rutile ZnF2 (P42/mnm); PBE+D3 (remark: the highest polar mode's); zone-centre transverse optical phonon frequency 364 cm-1